| Crystal | Symmetry | Method | Result |
|---|---|---|---|
| FeNb3S6 | No. 182 | r²SCAN | reflectance at a wavelength of 450 nm 39 %; reflectance at a wavelength of 550 nm 37 %; reflectance at a wavelength of 633 nm 33 %; reflectance at a wavelength of 650 nm 33 % |
| CaRu2O6 | No. 62 | HSE | theoretical smallest direct gap 1.43 eV |
| Cs3LaBr6 | C2/c | HSE | theoretical bandgap energy 5.36 eV |
| Tl2VCl5F | I4mm | r²SCAN+U+rVV10 | energy separation to the next valence band of the same spin 0.18 eV |
| La3Zn8Ga3 | No. 12 | r²SCAN | La 5d electron count per atom (filled states) 2.7; band center ε_5d − E_F of occupied La states -2.31 eV; La 4f electron count per atom (filled states) 0.2; band center ε_4f − E_F of occupied La states -1.51 eV; Zn 3d electron count per atom (filled states) 9.9; band center ε_3d − E_F of occupied Zn states -7.48 eV |
| Ba4Ru2WO12 | R3m | r²SCAN | elastic constant C11 228 GPa; elastic constant C12 74.7 GPa; elastic constant C13 65.6 GPa; elastic constant C33 171 GPa; elastic constant C44 49.0 GPa; elastic constant C14 13.2 GPa |
| La2Pd3ZnAs4 | No. 115 | r²SCAN | size of the Zn NMR quadrupolar coupling C_Q 2.78 MHz; highest ν_NQR(Zn) 0.833 MHz |
| MnPd2 | C2/m | r²SCAN | V/N 14.9 A^3/atom |
| C26H22N2O10S2 | P-1 | r²SCAN+rVV10 | N 2p electron count per atom (filled states) 3.4; DOS-weighted average of E − E_VBM over occupied N 2p states -6.41 eV; S 3p electron count per atom (filled states) 1.5; DOS-weighted average of E − E_VBM over occupied S 3p states -6.39 eV |
| HfNiPdIn | No. 216 | r²SCAN | Hf 5d PDOS at E_F (states/eV/Hf atom) 0.86; Ni 3d PDOS at E_F (states/eV/Ni atom) 0.72; Pd 4d PDOS at E_F (states/eV/Pd atom) 0.30; In 5s PDOS at E_F (states/eV/In atom) 0.023; In 5p PDOS at E_F (states/eV/In atom) 0.38 |
| Ca2Pt2In3Ge | No. 8 | r²SCAN | ⟨V_Bader⟩(Ca) 13.9 Å^3; ⟨V_Bader⟩(Pt) 26.9 Å^3; ⟨V_Bader⟩(In) 23.6 Å^3; ⟨V_Bader⟩(Ge) 20.8 Å^3 |
| La2IrPdZn | No. 129 | r²SCAN | minimum Pd–Zn interatomic distance 2.63 Å; minimum La–Ir interatomic distance 2.70 Å |
| CuGaRhS4 | No. 91 | r²SCAN | average net Bader charge per Cu atom 0.64 e; average net Bader charge per Ga atom 1.34 e; average net Bader charge per Rh atom 0.64 e; average net Bader charge per S atom -0.65 e |
| CaSnS2 | P21/m | r²SCAN+rVV10 | effective hole mass for density of states calculations 0.48 m_e; effective density of states for holes at T = 300 K 8.4e+18 per cm³; VB1–VB2 splitting 0.24 eV |
| rock-salt SnSb | - | r²SCAN+rVV10 | visible transmittance T_vis at a film thickness of 10 nm 13 %; ⟨ε_2^inter⟩ (800–2500 nm) 46 |
| LiCeBiS4 | Imma | r²SCAN+rVV10 | E_above_hull 59 meV per atom; atomisation energy per atom 4.30 eV atom⁻¹; ρ 4.45 g/cm3; formation enthalpy with spin-orbit coupling -1.275 eV atom⁻¹ |